carbon-doped AlP (F-43m) with a dopant concentration of 7.6×10²⁰ atoms/cm³ (3.12% of the aluminum replaced), periodic array of neutral dopants, at the undoped r2SCAN lattice, no spin-orbit coupling
functional: LAK on r²SCAN geometries
remark: not checked against measurements
doping-induced valence band edge shift (aligned at the host cores): 0.034 eV
spectral weight P<sub>Km</sub>(k) of the valence band edge state: 97 %
atom-projected weight of C at the valence band edge E<sub>V</sub>: 0.4 %
valence band edge spin splitting (minority minus majority): 0.016 eV
shift of the conduction band minimum on doping, referenced to the host atomic cores: -0.006 eV
CBM spectral weight: 92 %